Calculations on RhF6 adsorbed on Si-terminated MnP-type RhSi(011) (axes b < a < c) precovered with 7.6 CH3 per nm² (1.58 nm² cell) with rev-vdW-DF2 (remark: the layer rearranges into a higher form than its reference, and a lower one may exist; the search may have missed a lower arrangement of the layer) yield a shortest bond from adsorbate F to surface Si of 1.68 Å, a shortest bond from adsorbate F to surface Rh of 2.30 Å and a longest Rh-F bond length within the adsorbate of 2.28 Å.